DFT results

PBEsol predicts that MgCd2Hg2Se5 (I-4m2) (-3.6% uniaxial strain along [110], other dimensions held) (remark: without LO-TO splitting) has a highest zone-center phonon of 305 cm⁻¹. r2SCAN predicts that Heusler MnIr2Al (Fm-3m) has a calculated band gap of 0.00 eV.